Zr2TiN3 [P2_1/m, no. 11] was studied in PBEsol, where its density of states N(E) averaged over approximately E_F ± 0.4 eV equals 0.360 states/eV per atom.
Cd6Se5Te [Cm] (+1.6% biaxial strain in the (100) plane, other dimensions held) was studied in LDA, where its average nearest-neighbor distance equals 2.646 Å, its shortest center-to-vertex distance in the Te coordination polyhedron equals 2.764 Å and its d_max from Te to its first coordination shell equals 2.795 Å.